DFT results

formula; system; method; remark; C_Q (e²qQ/h) of ¹¹⁵In [MHz]
amorphous InGaZnO4 of low density (5.53 g/cm³); "In atom (bonded to 6 O; 3.98 Å from the defect) at an O vacancy (charge 0; the missing O was bonded to 3 In and 1 Ga; nearest metals In at 1.7 Å, Ga at 1.8 Å, In at 2.4 Å, In at 2.6 Å and Zn at 3.3 Å)"; HSE06 on r²SCAN geometries; "such values missed their lab check, which had only other elements; a learned potential made the glass"; -163